When Rh single atom + V_S(top) in free-standing 1T-HfS<sub>2</sub> monolayer is calculated with rev-vdW-DF2 on r²SCAN+rVV10 geometries (remark: not checked against measurements), the barrier to pass through the sheet from where it lands (from above) is 1.36 eV and the barrier to pass through the sheet from where it lands (from below) is 1.45 eV. When one Rh atom on a free-standing pristine HfSe<sub>2</sub> monolayer with the octahedral 1T structure is calculated with r²SCAN+rVV10 (remark: not checked against measurements; may not be converged), the barrier to pass through the sheet from where it lands is 1.55 eV. We ran r²SCAN+rVV10 on isolated rhodium atom on a free-standing hexagonal BN monolayer with a divacancy (remark: not checked against measurements; leaving the opening costs more) and found that its barrier to pass through the sheet from where it lands is 0.71 eV. When lone vanadium atom on a free-standing one-layer 1H-NbS<sub>2</sub> membrane with one missing S atom in the top face is calculated with r²SCAN+rVV10 on rev-vdW-DF2 geometries (remark: not checked against measurements; noisy, as this method makes the sheet falsely magnetic), the barrier to pass through the sheet from where it lands (from above) is 1.77 eV and the barrier to pass through the sheet from where it lands (from below) is 2.05 eV. When Mo adatom on freestanding h-BN monolayer with one B vacancy and 3 O substituents on its rim is calculated with RPBE on r²SCAN+rVV10 geometries (remark: not checked against measurements; assumes that the spin changes freely), the barrier to pass through the sheet from where it lands is 2.94 eV. We ran r²SCAN+rVV10 on one Sb atom on free-standing monolayer 1H-MoS2 with one Mo vacancy (remark: not checked against measurements; a trap on the path costs more to leave; assumes that the spin changes freely; leaving the opening costs more) and found that its barrier to pass through the sheet from where it lands is 1.41 eV. When Ag adatom on freestanding h-BN monolayer with one B vacancy and 3 O substituents on its rim is calculated with r²SCAN+rVV10 (remark: not checked against measurements), the barrier to pass through the sheet from where it lands is 3.61 eV. We ran rev-vdW-DF2 on r²SCAN+rVV10 geometries on one In atom on a free-standing 1H-WSe<sub>2</sub> sheet with an isolated W vacancy (remark: not checked against measurements; a trap on the path costs more to leave; from below, a trap on the path costs more to leave; leaving the opening costs more) and found that its barrier to pass through the sheet from where it lands (from above) is 0.32 eV and its barrier to pass through the sheet from where it lands (from below) is 0.32 eV. We ran rev-vdW-DF2 on r²SCAN+rVV10 geometries on lone antimony atom on a free-standing one-layer 1H-MoSe<sub>2</sub> membrane with one missing Se atom in the top face (remark: not checked against measurements) and found that its barrier to pass through the sheet from where it lands (from above) is 6.51 eV and its barrier to pass through the sheet from where it lands (from below) is 3.31 eV. When one Re atom on freestanding graphene containing a 55-77 Stone-Wales defect is calculated with RPBE on r²SCAN+rVV10 geometries (remark: not checked against measurements), the barrier to pass through the sheet from where it lands is 3.21 eV. We ran rev-vdW-DF2 on r²SCAN+rVV10 geometries on one Ti atom on free-standing pristine monolayer h-BN (remark: not checked against measurements; assumes that the spin changes freely) and found that its barrier to pass through the sheet from where it lands is 4.29 eV. When single yttrium atom on free-standing graphene with a triple vacancy is calculated with HSE06+rVV10 on r²SCAN+rVV10 geometries (remark: not checked against measurements; leaving the opening costs more), the barrier to pass through the sheet from where it lands is 0.72 eV. When one Sr atom on a free-standing pristine ZrS<sub>2</sub> monolayer with the octahedral 1T structure is calculated with rev-vdW-DF2 on r²SCAN+rVV10 geometries (remark: not checked against measurements; may not be converged; assumes that the spin changes freely), the barrier to pass through the sheet from where it lands is 5.07 eV. We ran r²SCAN+rVV10 on one Ga atom on free-standing monolayer h-BN with a single B vacancy (remark: not checked against measurements; leaving the opening costs more) and found that its barrier to pass through the sheet from where it lands is 0.44 eV. We ran r²SCAN+rVV10 on one Fe atom on free-standing monolayer 1H-MoTe2 with two Te vacancies, one in each face and as close as they can be (remark: not checked against measurements; leaving the opening costs more) and found that its barrier to pass through the sheet from where it lands is 0.80 eV. When one Sc atom on free-standing monolayer h-BN with a single B vacancy whose 3 rim atoms are replaced by O is calculated with HSE06+rVV10 on r²SCAN+rVV10 geometries (remark: not checked against measurements), the barrier to pass through the sheet from where it lands is 1.91 eV. We ran RPBE on r²SCAN+rVV10 geometries on one Ga atom on free-standing graphene with a divacancy whose 4 rim atoms each carry one H (remark: not checked against measurements) and found that its barrier to pass through the sheet from where it lands is 1.80 eV. We ran RPBE on r²SCAN+rVV10 geometries on one Li atom on free-standing monolayer 1T-HfSe2 with two Se vacancies, one in each face and as close as they can be (remark: not checked against measurements; the empty opening is metastable) and found that its barrier to pass through the sheet from where it lands is 1.13 eV. When Cu adatom on a free-standing h-BN monolayer with a 21.8° 5-7 grain boundary with B-B bonds is calculated with RPBE on r²SCAN+rVV10 geometries (remark: not checked against measurements), the barrier to pass through the sheet from where it lands (from above) is 3.29 eV and the barrier to pass through the sheet from where it lands (from below) is 2.72 eV. We ran rev-vdW-DF2 on r²SCAN+rVV10 geometries on single Ti atom on free-standing graphene with a C monovacancy whose 3 edge atoms are substituted by N (remark: not checked against measurements; leaving the opening costs more) and found that its barrier to pass through the sheet from where it lands is 2.15 eV. We ran rev-vdW-DF2 on r²SCAN+rVV10 geometries on one Sn atom on free-standing monolayer 1H-MoTe2 with O in place of one Te of the upper face (remark: not checked against measurements; from below, a trap on the path costs more to leave; assumes that the spin changes freely) and found that its barrier to pass through the sheet from where it lands (from above) is 2.32 eV and its barrier to pass through the sheet from where it lands (from below) is 1.94 eV. We ran rev-vdW-DF2 on r²SCAN+rVV10 geometries on one Pb atom on free-standing monolayer 1H-MoS2 with a 21.8° tilt boundary of pentagons and heptagons, with S-S bonds (remark: not checked against measurements) and found that its barrier to pass through the sheet from where it lands is 2.89 eV. We ran r²SCAN+rVV10 on rev-vdW-DF2 geometries on one zirconium atom on an unsupported 1H-NbS<sub>2</sub> monolayer with a pair of sulfur vacancies stacked directly above one another in the two faces (remark: not checked against measurements; noisy, as this method makes the sheet falsely magnetic) and found that its barrier to pass through the sheet from where it lands is 1.90 eV. We ran r²SCAN+rVV10 on one Na atom on a free-standing pristine HfSe<sub>2</sub> monolayer with the octahedral 1T structure (remark: not checked against measurements; may not be converged) and found that its barrier to pass through the sheet from where it lands is 4.58 eV.